First-principles data

crystal  space group  case  functional  remark  result
diamond cubic elemental silicon  Fd-3m, no. 227  Zn on a lattice site neighboring C in an interstitial position, total spin moment of 0 μB in the 0 charge state and 1 μB in the -1 charge state, with a metastable structure in the -1 charge state  DD-r2SCAN  it has rearranged away from the named sites; the same atoms are lower as another defect; such barriers missed their lab check, and real ones can be far lower  classical electron trapping barrier from configuration-coordinate potential energy curves, defect charge 0 before capture 0.02 eV; Marcus barrier for electron capture in charge state 0 0.02 eV
rutile tin(IV) oxide  P4_2/mnm, no. 136  Ca atom occupying a Sn lattice site, total spin moment of 2 μB in the +2 charge state and 3 μB in the +1 charge state, with a metastable structure in the +2 charge state  HISS  may be a broken-symmetry spin state; the spin is unsure; the carrier's state changes on the way, so the curve is extrapolated; from an extrapolated curve; such barriers missed their lab check, and real ones can be far lower  classical electron trapping barrier from configuration-coordinate potential energy curves, defect charge +2 before capture 0.67 eV
monoclinic zirconium oxide  -  N atom occupying an O lattice site, O site surrounded by 3 Zr atoms averaging 2.09 Å away, m_tot(q = +3) = 0 μB, m_tot(q = +2) = 1 μB, q = +2 not in its ground-state configuration  HISS  one charge is never the lowest (negative U); the spin is unsure; a lower electronic state was found; the carrier changes its orbital on the way; one vibration describes it poorly; from an extrapolated curve; such barriers missed their lab check, and real ones can be far lower  classical electron trapping barrier from configuration-coordinate potential energy curves, defect charge +3 before capture 0.06 eV
wurtzite GaN  P63mc  Li on Ga's site next to interstitial F, net spin 1 μB at charge -2 and 0 μB at charge -3  HISS  the pair isn't bound at some charges; from an extrapolated curve; such barriers missed their lab check, and real ones can be far lower  classical activation energy for hole capture at charge -3, from the CC diagram 1.09 eV
monoclinic gallia  -  Au atom occupying a Ga lattice site, Ga sublattice position coordinated by 6 O atoms, mean separation 2.00 Å, total spin magnetization 1 μB (charge state +1), 0 μB (charge state 0)  HSE06  such barriers missed their lab check, and real ones can be far lower  classical electron trapping barrier from configuration-coordinate potential energy curves, defect charge +1 before capture 0.20 eV; Marcus barrier for electron capture in charge state +1 0.24 eV
boron nitride (BN)  F-43m, no. 216  vanadium atom occupying a B lattice site, net magnetization 2 μB (q = 0), 3 μB (q = -1)  HISS  from an extrapolated curve; such barriers missed their lab check, and real ones can be far lower  classical electron trapping barrier from configuration-coordinate potential energy curves, defect charge 0 before capture 0.02 eV
cubic yttrium(III) oxide  -  Ti atom occupying an Y lattice site, Y site surrounded by 6 O atoms averaging 2.28 Å away, m_tot(q = +2) = 1 μB, m_tot(q = +1) = 0 μB, q = +1 not in its ground-state configuration  HISS  the host also self-traps holes; such barriers missed their lab check, and real ones can be far lower  classical activation energy for hole capture at charge +1, from the CC diagram 0.10 eV
bixbyite indium sesquioxide  Ia-3, no. 206  Ga atom occupying an In lattice site neighboring an In vacancy defect, at In sites with 6 O neighbors (average 2.19 Å) and 6 O neighbors (average 2.19 Å), spin moment 0 μB in the -1 charge state and 1 μB in the -2 charge state, with the -1 charge state in a metastable structure  r2SCAN  a lower electronic state was found; one charge is never the lowest (negative U); one vibration describes it poorly; such barriers missed their lab check, and real ones can be far lower  classical electron trapping barrier from configuration-coordinate potential energy curves, defect charge -1 before capture 0.72 eV
rutile titanium(IV) oxide  -  Tc atom occupying a Ti lattice site, net magnetization 0 μB (q = +3), 1 μB (q = +2)  DD-r2SCAN  depends on the cell's size; the host also self-traps holes; such barriers missed their lab check, and real ones can be far lower  classical activation energy for hole capture at charge +2, from the CC diagram 0.01 eV; Marcus-theory energy barrier to hole capture, initial charge +2 0.01 eV
wurtzite aluminium nitride  P6_3mc, no. 186  As atom occupying an Al lattice site, net magnetization 0 μB (q = +2), 1 μB (q = +1)  HSE06  one charge is never the lowest (negative U); from an extrapolated curve; such barriers missed their lab check, and real ones can be far lower  classical electron trapping barrier from configuration-coordinate potential energy curves, defect charge +2 before capture 0.19 eV
α-quartz silicon(IV) oxide  -  Ag atom occupying a Si lattice site, total spin moment of 1 μB in the -2 charge state and 0 μB in the -3 charge state, with a metastable structure in the -3 charge state  HSE06  an unsure charge correction; the carrier changes its orbital on the way; one vibration describes it poorly; such barriers missed their lab check, and real ones can be far lower  classical electron trapping barrier from configuration-coordinate potential energy curves, defect charge -2 before capture 0.01 eV; Marcus barrier for electron capture in charge state -2 0.00 eV
ferroelectric orthorhombic hafnium dioxide  -  C atom occupying an O lattice site, O site surrounded by 4 Hf atoms averaging 2.18 Å away, m_tot(q = +4) = 0 μB, m_tot(q = +3) = 1 μB, q = +3 not in its ground-state configuration  DD-r2SCAN  it has rearranged away from the named sites; from an extrapolated curve; such barriers missed their lab check, and real ones can be far lower  classical electron trapping barrier from configuration-coordinate potential energy curves, defect charge +4 before capture 0.17 eV
zinc-blende GaAs  F-43m  interstitial Fe, net spin 4 μB at charge +2 and 3 μB at charge +1, in a metastable form at charge +1  r2SCAN  from an extrapolated curve; such barriers missed their lab check, and real ones can be far lower  classical electron trapping barrier from configuration-coordinate potential energy curves, defect charge +2 before capture 0.85 eV; classical activation energy for hole capture at charge +1, from the CC diagram 0.00 eV
indium gallium zinc oxide (InGaZnO4)  P2/m, no. 10  Mg atom occupying a Zn lattice site neighboring an In vacancy defect, cation-ordered model, 6-fold O-coordinated In site, mean neighbour distance 2.19 Å, spin moment 1 μB at charge -2 and 0 μB at charge -3  HSE06  the same atoms are lower as another defect; the pair isn't bound at some charges; the carrier changes its orbital on the way; from an extrapolated curve; such barriers missed their lab check, and real ones can be far lower  classical activation energy for hole capture at charge -3, from the CC diagram 0.06 eV
α-aluminium oxide  R-3c, no. 167  F atom occupying an O lattice site neighboring H in an interstitial position, total spin moment of 1 μB in the -1 charge state and 0 μB in the -2 charge state, with a metastable structure in the -1 charge state  r2SCAN  one charge is never the lowest (negative U); it has rearranged away from the named sites; such barriers missed their lab check, and real ones can be far lower  classical electron trapping barrier from configuration-coordinate potential energy curves, defect charge -1 before capture 0.24 eV
antiferrodistortive strontium titanium oxide  -  Ru atom occupying a Ti lattice site, net magnetization 1 μB (q = -1), 0 μB (q = -2)  HSE06  the carrier changes its orbital on the way; depends on the cell's size; may include a distortion of the host itself; such barriers missed their lab check, and real ones can be far lower  classical electron trapping barrier from configuration-coordinate potential energy curves, defect charge -1 before capture 0.00 eV; Marcus barrier for electron capture in charge state -1 0.00 eV; Marcus-theory energy barrier to hole capture, initial charge -2 1.73 eV